Simulation summary

A neutral N vacancy (next to 1 In and 5 Sc) in YSc4In3N8 (C2/m) (32-atom cell) was studied in r2SCAN, where its mean outward shift of the defect site's first shell of neighbours equals 0.055 Å and its largest shift of a host atom equals 0.230 Å. Within r2SCAN, Sb_In[0] (site 2 of 3) in In6As5Sb (C2) (36-atom supercell) is found to have a mean outward shift of the defect site's first shell of neighbours of 0.099 Å and a largest shift of a host atom of 0.210 Å. N_P[0] in Ga2Al2N3P (R3m) (32-atom supercell) was studied in PBEsol, where its mean outward shift of the defect site's first shell of neighbours equals -0.249 Å and its largest shift of a host atom equals 0.337 Å. A neutral As-on-Cd antisite in Cs2SrCdAs2 (P-4m2) (48-atom cell) was studied in HSE06, where its mean outward shift of the defect site's first shell of neighbours equals 0.195 Å and its largest shift of a host atom equals 0.563 Å. Within r2SCAN, a neutral Ni-on-Al antisite (next to 6 Ni) in Zr2PdNi3Al2 (P3m1) (32-atom cell) is found to have a mean outward shift of the defect site's first shell of neighbours of -0.006 Å and a largest shift of a host atom of 0.088 Å. A neutral Al-on-Cr antisite in TiCrAlC (P-6m2) (32-atom cell) was studied in r2SCAN (remark: doubtful), where its mean outward shift of the defect site's first shell of neighbours equals 0.080 Å and its largest shift of a host atom equals 0.096 Å. Within r2SCAN+D3(BJ), Vac_Se[0] (site 3 of 7) in Ti2Sn2SSe7 (P3m1) (36-atom supercell) is found to have a mean outward shift of the defect site's first shell of neighbours of 0.001 Å and a largest shift of a host atom of 0.623 Å. Within r2SCAN, Vac_Ag[0] (site 7 of 7) in Ag14GaGe (Amm2) (32-atom supercell) is found to have a mean outward shift of the defect site's first shell of neighbours of -0.043 Å and a largest shift of a host atom of 0.104 Å. Within r2SCAN, Va_Sc[0] (site 2 of 2) in Sc2ZnVO6 (P1) (30-atom supercell) is found to have a mean outward shift of the defect site's first shell of neighbours of 0.149 Å and a largest shift of a host atom of 0.283 Å. Vac_W[0] in WFePd6 (P4/mmm) (32-atom supercell) was studied in r2SCAN, where its mean outward shift of the defect site's first shell of neighbours equals 0.032 Å and its largest shift of a host atom equals 0.059 Å. Vac_Pd[0] (8-fold site) in Pd4CuAl3 (P4/mmm) (32-atom supercell) was studied in r2SCAN, where its mean outward shift of the defect site's first shell of neighbours equals -0.109 Å and its largest shift of a host atom equals 0.164 Å. Within r2SCAN, a neutral Hf vacancy (site 1 of 3) in YHf5N6 (C2/m) (36-atom cell) is found to have a mean outward shift of the defect site's first shell of neighbours of 0.113 Å and a largest shift of a host atom of 0.156 Å. Within HSE06, Vac_O[0] (3-fold site) in BaO8Cl2 (Fddd) (44-atom supercell) is found to have a mean outward shift of the defect site's first shell of neighbours of 0.024 Å and a largest shift of a host atom of 0.348 Å. Within r2SCAN, a neutral Ba vacancy in Ba2Ga3Sn5 (P-4m2) (30-atom cell) is found to have a mean outward shift of the defect site's first shell of neighbours of -0.037 Å and a largest shift of a host atom of 0.171 Å. Within r2SCAN, a neutral Ir-on-Cr antisite (site 2 of 2) in CrIr2 (P-62m) (27-atom cell) is found to have a mean outward shift of the defect site's first shell of neighbours of 0.043 Å and a largest shift of a host atom of 0.064 Å. Within r2SCAN, a neutral Cu vacancy in Cs2AgCuO4 (Amm2) (32-atom cell) is found to have a mean outward shift of the defect site's first shell of neighbours of 0.173 Å and a largest shift of a host atom of 0.241 Å. Cu_Au[0] (11-fold site) in Au4AgCu2 (Pbam) (28-atom supercell) was studied in r2SCAN, where its mean outward shift of the defect site's first shell of neighbours equals -0.058 Å and its largest shift of a host atom equals 0.179 Å. Vac_Co[0] (next to 4 Ga and 4 Mn) in MnCo3Ga2 (P-3m1) (36-atom supercell) was studied in r2SCAN (remark: doubtful), where its mean outward shift of the defect site's first shell of neighbours equals -0.076 Å and its largest shift of a host atom equals 0.136 Å. Within r2SCAN, Vac_Zn[0] (site 1 of 8) in Zn4S2SeTe (P3m1) (48-atom supercell) is found to have a mean outward shift of the defect site's first shell of neighbours of 0.004 Å and a largest shift of a host atom of 0.191 Å. Within r2SCAN, a neutral Mg-on-Al antisite in MgInAl (I4mm) (27-atom cell) is found to have a mean outward shift of the defect site's first shell of neighbours of 0.036 Å and a largest shift of a host atom of 0.077 Å. Within r2SCAN, Vac_Ir[0] in LaIr4B4 (P4_2/n) (36-atom supercell) is found to have a mean outward shift of the defect site's first shell of neighbours of -0.037 Å and a largest shift of a host atom of 0.242 Å. Within r2SCAN, Sb_Ga[0] (site 5 of 5) in InGa5AsSb5 (P3m1) (36-atom supercell) is found to have a mean outward shift of the defect site's first shell of neighbours of 0.272 Å and a largest shift of a host atom of 0.281 Å. Within r2SCAN, a neutral Si-on-Co antisite (next to 1 Al and 7 Si) in Co3AlSi5 (P-1) (36-atom cell) is found to have a mean outward shift of the defect site's first shell of neighbours of 0.141 Å and a largest shift of a host atom of 0.164 Å. Rh_Co[0] in TaMoRh3Co3 (P-6m2) (24-atom supercell) was studied in PBEsol, where its mean outward shift of the defect site's first shell of neighbours equals 0.029 Å and its largest shift of a host atom equals 0.048 Å.